With harmonic transition-state theory on RPBE//rev-vdW-DF2, we obtain for CH3CH2CH* → CH3CH2C* + H* on the N-terminated ε-TaN(10-11) surface a log10 of the forward rate constant in s⁻¹ at 200 °C of 8.1, a log10 of the forward rate constant in s⁻¹ at 300 °C of 8.9, a log10 of the forward rate constant in s⁻¹ at 400 °C of 9.4 and a log10 of the reverse rate constant in s⁻¹ at 300 °C, per site at unit coverages of 3.1.

Calculations on SiH2I* → SiH2* + I* on Mo(110) with harmonic transition-state theory on optB88-vdW//rev-vdW-DF2 (remark: the same calculation in rev-vdW-DF2 missed its lab check on barriers; the saddle is mainly another motion than the bond's breaking) yield a log10 of the forward rate constant in s⁻¹ at 200 °C of 8.8, a log10 of the forward rate constant in s⁻¹ at 300 °C of 9.4, a log10 of the forward rate constant in s⁻¹ at 400 °C of 9.8 and a log10 of the reverse rate constant in s⁻¹ at 300 °C, per site at unit coverages of -4.0.

Calculations on *MoCl5 → *MoCl4 + *Cl on t-MoSi2(112) (tetragonal phase, Si-terminated) with harmonic transition-state theory on RPBE//rev-vdW-DF2 yield a log10 of the forward rate constant in s⁻¹ at 200 °C of 13.0, a log10 of the forward rate constant in s⁻¹ at 300 °C of 13.1, a log10 of the forward rate constant in s⁻¹ at 400 °C of 13.1, a log10 of the reverse rate constant in s⁻¹ at 300 °C, per site at unit coverages of 5.7 and a log10 of the reactive sticking coefficient at 300 °C of 0.0.

Calculations on CCN* → C2* + N* on Ru(0001) with harmonic transition-state theory on RPBE//rev-vdW-DF2 yield a log10 of the forward rate constant in s⁻¹ at 200 °C of -3.8, a log10 of the forward rate constant in s⁻¹ at 300 °C of -1.1, a log10 of the forward rate constant in s⁻¹ at 400 °C of 0.9 and a log10 of the reverse rate constant in s⁻¹ at 300 °C, per site at unit coverages of -3.9.